## Si (silicon), yttrium interstitial defect, charge +2, spin 1/2, about C3v symmetry, nucleus: Si with 4 Si at 2.31 to 2.35 Å, 4.86 Å from the atom with the most spin
HSE06 results
remark: the isotropic part lacks core polarization
principal ²⁹Si hyperfine value (smallest in size): -14.4 MHz
principal ²⁹Si hyperfine value (middle in size): -14.9 MHz
principal ²⁹Si hyperfine value (largest in size): -14.9 MHz